First-principles data

1. bare Mo(110) surface, surface Mo atom (bonded to 10 Mo, and to 2 C of the adsorbate; 0.1 Å above the adsorbate-free surface's top heavy atom; one of 2 alike) beside intact adsorbed (benzene)(1,3-cyclohexadiene)ruthenium, adsorbate coverage of 0.89 per nm²: RPBE ΔSCF on r2SCAN+rVV10 geometries (remark: its lab check passed, but had no case like this; partly dissociated, with a bond stretched by over 18%) Mo 3d5/2 BE (vs. E_F, one-point calibration to experiment) 227.67 eV, Mo 3d5/2 BE shift from the substrate signal -0.23 eV